Computed values

## rhombohedral Cs5PtSb2 in R-3m, rhombohedral
r2SCAN+rVV10 results
formation energy from the elements: -0.53 eV/atom

## triclinic MnSeO4·5H2O in P-1, triclinic
r2SCAN+U+rVV10 results
formation energy from the elements: -1.15 eV/atom

## NiTi3Te6 in R-3
r2SCAN results
formation energy from the elements: -0.70 eV/atom

## Nb2NiRh in I4/mmm
r2SCAN results
formation energy from the elements: -0.29 eV/atom

## tetragonal CaCu6Ga2 in P4/mmm, tetragonal
r2SCAN results
formation energy from the elements: -0.16 eV/atom

## Cs2UTe4 in I4/mmm
r2SCAN+rVV10 results
formation energy from the elements: -0.97 eV/atom

## orthorhombic Mg4PdGa2 in Cmmm, orthorhombic
r2SCAN results
formation energy from the elements: -0.32 eV/atom

## RhIrGa2 in P4/mmm
r2SCAN results
formation energy from the elements: -0.58 eV/atom

## ScHf2Pd3 in P4/mmm
r2SCAN results
formation energy from the elements: -0.70 eV/atom

## monoclinic Ni2IrZn in Cm, monoclinic
r2SCAN results
formation energy from the elements: -0.10 eV/atom

## TiPt2Zn2 in Cmmm
r2SCAN results
formation energy from the elements: -0.66 eV/atom

## tetragonal Zr4PtAu in P4/mcc, tetragonal
r2SCAN results
formation energy from the elements: -0.61 eV/atom

## orthorhombic Ta2NbRh in Ama2, orthorhombic
r2SCAN results
formation energy from the elements: -0.35 eV/atom

## tetragonal Bi2O3 in P4_2/nmc, tetragonal
r2SCAN results
formation energy from the elements: -1.27 eV/atom
observed: Bi2O3 (P21/c): formation enthalpy = -573.9 kJ/mol, or -1.19 eV/atom

## LaMn2GeP in I4mm
r2SCAN results
formation energy from the elements: -0.82 eV/atom

## Rb2UBr6 in P21/c
r2SCAN+U results
formation energy from the elements: -1.86 eV/atom

## orthorhombic Ca5GeSb2 in Pnma, orthorhombic
r2SCAN+rVV10 results
formation energy from the elements: -1.06 eV/atom

## tetragonal YNi4Au8 in I4/mmm, tetragonal
r2SCAN results
formation energy from the elements: -0.20 eV/atom

## rhombohedral ScMgAu4Zn2 in R-3m, rhombohedral
r2SCAN results
formation energy from the elements: -0.52 eV/atom

## triclinic C17H14BrFO2S in P-1, triclinic
r2SCAN+rVV10 results
formation energy from the elements: -0.14 eV/atom

## Na7BiO6 in C2/m
r2SCAN results
formation energy from the elements: -1.46 eV/atom

## monoclinic Cu2GaTe2S in Cc, monoclinic
r2SCAN results
formation energy from the elements: -0.35 eV/atom

## orthorhombic CrNi5Rh2 in Pbam, orthorhombic
r2SCAN results
formation energy from the elements: 0.00 eV/atom

## AgPH2S4 in P1
r2SCAN results
formation energy from the elements: -0.21 eV/atom

## rhombohedral Gd2Zn17 in R-3m, rhombohedral
r2SCAN results
formation energy from the elements: -0.28 eV/atom

## rhombohedral MgMnSe2 in R3m, rhombohedral
r2SCAN+rVV10 results
formation energy from the elements: -1.17 eV/atom

## monoclinic Nb4V2C3P3 in C2/c, monoclinic
r2SCAN results
formation energy from the elements: -0.82 eV/atom

## monoclinic Ag2SeF6 in C2/m, monoclinic
r2SCAN results
formation energy from the elements: -1.46 eV/atom

## hexagonal CaAg2Zn3 in P6/mmm, hexagonal
r2SCAN results
formation energy from the elements: -0.24 eV/atom

## monoclinic Ba2MgSn3 in Cm, monoclinic
r2SCAN results
formation energy from the elements: -0.64 eV/atom

## orthorhombic Rb3Pb2Br3Cl4 in Imm2, orthorhombic
r2SCAN+rVV10 results
formation energy from the elements: -1.67 eV/atom

## hexagonal EuGa2 in P6/mmm, hexagonal
r2SCAN results
formation energy from the elements: -0.64 eV/atom